MS-B86bl predicts that orthorhombic LuScS2Br2 [Pmm2] has a conduction-band effective mass of 1.74 m_e.

PBEsol predicts that monoclinic MoAl4 [Cm] has a ΔHf of -0.24 eV atom⁻¹.

HSE06+D3(BJ) gives Se substituting for As in AsP3 [R3m] (1 in 16) (remark: doubtful: it includes the strain energy of another functional's geometry) an energy of substitution of 1.00 eV.

r2SCAN predicts that a v_Ge (q = 0) center (5-fold site) in tetragonal SrIrGe3 [I4mm] (25-atom supercell, referenced to the pure elements) has a formation energy of 1.84 eV.

PBEsol predicts that Cu substituting for Mg in ilmenite-type MgGeO3 [R-3] (1 in 8) has a total spin moment ms of the cell of 1 μB and a largest single-site spin moment (m_max) of 0.628 μB.

r2SCAN+D3(BJ) predicts that a nanosheet of monoclinic TiSnSe4 [P2/c] (1L) has an E_vac − E_VBM of 6.09 eV.

mBEEF gives a v_Y (q = 0) center in trigonal YPdAs [P31m] (27-atom supercell, referenced to the pure elements) (remark: doubtful: it includes the strain energy of another functional's geometry) a formation energy of 3.72 eV.

PBEsol predicts that a hexagonal Y3Ir2NiAl3(10-10) slab [P-62m] (6.0 Å thick) has a work function of 3.24 eV.

rSCAN predicts that SrAl4Ga2 [Pmm2] (remark: doubtful: it includes the strain energy of another functional's geometry) has a formation energy referenced to the P4/mmm phases of SrGa6 and SrAl6 of -32.97 meV per atom.

TM gives monoclinic Cd2Hg2ZnSe4S [Cm] (remark: doubtful: it includes the strain energy of another functional's geometry) a ΔHf of -0.38 eV atom⁻¹.

r2SCAN gives hexagonal Ru7Co [P-6m2] an elastic modulus C13 of 168.8 GPa, an elastic modulus C33 of 610.5 GPa, an elastic modulus C44 of 163.5 GPa, a largest single-site spin moment (m_max) of 1.784 μB, a νH of 0.256 and an aggregate compressional wave velocity VP of 6.800 km/s.

LDA predicts that a (10-10) film of MgSc3In2 (about 9 Å thick ({211} on the underlying cubic axes), with Pb for the outermost In) has an electronic DOS in a window of about ±0.2 eV centered on the Fermi energy of 1.103 states/eV per atom.

HSE06 gives an orthorhombic Sc3RhGaAl2Sn2(010) slab [Amm2] (6.0 Å thick) (remark: doubtful: it includes the strain energy of another functional's geometry) a surface energy γ of 1.15 J/m².

HSE06 predicts that the (110) surface of NbPt2 [I4/mmm] (9.6 Å film) (remark: doubtful: it includes the strain energy of another functional's geometry) has a surface energy γ of 1.92 J/m².

r2SCAN+SOC predicts that Hg substituting for Zn in Ag2ZnGeS4 [Pmn21] (1 in 4) (remark: doubtful: it includes the strain energy of another functional's geometry) has an energy of substitution of 1.41 eV.

r2SCAN gives tetragonal ordered LaGa0.8Al0.2 [P4/mmm] an electronic DOS in a window of about ±0.4 eV centered on the Fermi energy of 0.549 states/eV per atom.

PBEsol gives an orthorhombic TiSe(110) slab [Pnma] (4.5 Å thick) (remark: doubtful: the gap is so narrow that the bands may be crossed or inverted) a computed minimum direct energy gap of 0.062 eV.

EAM (force field) predicts that the (11-20) surface of CoCu2Al3 [P3m1] (6.8 Å film) has a surface energy γ of 1.42 J/m².

optB88-vdW predicts that an In_Au (q = 0) center (5-fold site) in tetragonal Ca2Au3InAl4 [P-4m2] (30-atom supercell) has an electronic DOS in a window of about ±0.4 eV centered on the Fermi energy of 0.405 states/eV per atom.

PET-OMat-S (machine-learned potential) gives the (110) surface of MgPdAuZn [F-43m] (8.8 Å film) a surface energy γ of 0.86 J/m².

HSE12 gives hexagonal CaZn2 [P63/mmc] an electronic DOS in a window of about ±0.4 eV centered on the Fermi energy of 0.342 states/eV per atom.

r2SCAN predicts that a F_i (q = 0) center in triclinic H2PbAlO2F3 [P-1] (36-atom supercell) has a total spin moment ms of the cell of 1 μB and a largest single-site spin moment (m_max) of 0.187 μB.

OFR2 predicts that a monoclinic ordered Sn0.4Si0.2Ge0.4(010) slab [C2/m] (7.6 Å thick) has a work function of 4.34 eV.

HSE06 gives the (010) surface of AgTeSe4 [P2/c] (7.9 Å film) (remark: doubtful: it includes the strain energy of another functional's geometry) a surface energy γ of 0.37 J/m².